Computed values

Calculations on Ti solute atom at an B lattice site, coherent TB on (111), in boron phosphide in F-43m, no. 216 (a rotation twin, charge +1, relative to its site in the bulk on the polar fault's lower-energy side) with PBEsol on rescaled r2SCAN geometries (VASP) (remark: not checked against measurements; uncertain by about 0.005 eV from the potential step across the fault) yield a segregation energy E_seg (negative if favourable) in locally hexagonal stacking, 1.0 Å from the fault centre on the anion-face side of 0.180 eV and a segregation energy in a cubic-stacked layer 1.6 Å from the fault centre towards the cation face of -0.227 eV.

With r2SCAN (VASP), we obtain for I on Se's site at the I2 stacking fault on (0001) in CdSe in P63mc (charge +1, relative to its site in the bulk on the polar fault's lower-energy side) (remark: not checked against measurements; uncertain by about 0.01 eV from the potential step across the fault) a relative energy of the site in a cubic-stacked layer 0.4 Å from the fault centre towards the anion-terminated face of 0.016 eV, a segregation energy in a cubic-stacked layer 3.1 Å from the fault centre towards the cation face of 0.045 eV, a segregation energy E_seg (negative if favourable) in locally hexagonal stacking, 4.0 Å from the fault centre on the anion-face side of 0.003 eV and a segregation energy E_seg (negative if favourable) in locally hexagonal stacking, 11.1 Å from the fault centre on the anion-face side of 0.000 eV.